Calculated properties

Formula	Case	Functional	Remark	Result
amorphous Ga-Zn mixed oxide with a molar Ga-to-Zn ratio of 1:1	Ga atom (bonded to 5 O; 3.75 Å from the defect) at an O vacancy with one H 2.5 Å away (charge -1; as H on metal; the missing O was bonded to 1 Ga and 2 Zn; the metals nearest to the vacant site are Ga at 1.6 Å, Zn at 1.7 Å, Zn at 2.2 Å, Ga at 2.9 Å and Ga at 3.3 Å)	r²SCAN	such values missed their lab check; a learned potential made the glass; metals trap two of the electrons	quadrupole interaction constant C_Q of the ⁷¹Ga nucleus -19.8 MHz; quadrupole asymmetry parameter η 0.77
H/Si(100)-(2×1) at 1 ML coverage (one H on each dimerized Si)	band of the wag of BH2 bonded to B (mixed with the wag of H bonded to two B; torsion of BH2 bonded to B; one mode per cell) at the reacting site after the step Si-H* + B2H6 → Si-B2H5* + H2, computational cell 1.2 nm² in area	rev-vdW-DF2	the product may have lower forms	harmonic wavenumber 898 cm-1